First-principles data

According to r2SCAN meta-GGA, monoclinic ordered In₀.₅Sc₀.₅N in Cm has a formation energy from the elements of -1.00 eV/atom.